First-principles data

| Compound | Space group | System | Theory | Remark | Result | experiment |
|---|---|---|---|---|---|---|
| InGa6P7 | R3m | +2% biaxial strain in the (0001) plane | DSH+SOC | - | computed band gap 1.88 eV | - |
| RhPd | P-6m2 | - | TM | - | density of states within about 0.2 eV of the Fermi level 2.111 states/eV per atom; mean Fermi velocity 2.561 10⁵ m/s | - |
| MgCd₅Se₃Te₃ | #156 | - | GGA-PBEsol | - | volume 30.9 Å³ per atom | - |
| ZnLa₃N | #123 | - | GGA-PBEsol | - | bulk modulus 61 GPa | - |
| ScHfPtZn | P4mm | - | GGA-PBEsol | without LO-TO splitting | highest zone-center phonon frequency 241 cm⁻¹ | - |
| ThHfCl₈ | #119 | - | HSE | without LO-TO splitting | highest zone-center phonon frequency 346 cm⁻¹ | - |
| chalcopyrite MgSiP2 | I-42d | +1% uniaxial strain along [100] | M06-SX | - | computed smallest direct gap 1.952 eV | unstrained MgSiP2 (chalcopyrite, I-42d): band gap 2.03 eV (298 K, pseudodirect, E perpendicular to c, photoconductivity) |
| K2AuBr2Cl2 | Cmmm | - | r²SCAN | doubtful: a missing or small moment may come from starting with too little spin, or none | density of states within about 0.4 eV of the Fermi level 0.327 states/eV per atom | - |
| ordered ZnS₀.₈Se₀.₂ | #82 | - | Stillinger-Weber (force field) | - | lowest optical phonon at the zone centre (negative if imaginary) 116.6 cm⁻¹ | - |
| Pt2AlGaGe2 | P-4m2 | - | r²SCAN | - | density 9.983 g/cm³; mean distance to the nearest neighbour 2.568 Å; mean distance from Al to its 4 nearest neighbours 2.553 Å; mean distance from Ga to its 4 nearest neighbours 2.597 Å | - |
| WSi2C3 | Imm2 | -0.75% uniaxial strain along [001] | BEEF-vdW | - | computed band gap 0.00 eV | - |
| Ag₄Lu₃LaO₄ | #107 | - | GGA-PBEsol | - | density of states within about 0.4 eV of the Fermi level 0.253 states/eV per atom; highest zone-centre vibration of the computed cell 612.4 cm⁻¹ | - |
| Ti5Al | Cmmm | - | r²SCAN+D3(BJ)-ATM | - | density of states within about 0.2 eV of the Fermi level 1.168 states/eV per atom | - |
| Mg₂SrTeO₆ | #148 | at 10 GPa | LDA | - | volume 11.6 Å³ per atom | - |
| Cu3Sc3SiSe8 | P-4 | - | HSE | - | computed smallest direct gap 2.530 eV | - |
| B₂AsP | #156 | 4 + 4 superlattice | GGA-PBEsol | - | volume 12.6 Å³ per atom | - |